With r2SCAN+rVV10, we obtain for a free-standing (101) film of 8 cation layers cut from monoclinic (P21/c) HfO2 (bare) (remark: not checked against measurements; the k-mesh can miss a band edge) an ionisation energy (mean of both faces) of 6.42 eV, an electron affinity (mean of both faces) of 1.77 eV and a theoretical band gap (counting any surface states) of 4.65 eV.